Simulation summary

TiTaCr<sub>4</sub> (No. 216)
functional: PBEsol+DMFT
largest lasting moment of a d shell in the paramagnet: 0.124 μB
largest instantaneous moment of a d shell: 1.974 μB
mass enhancement of the quasiparticles: 1.217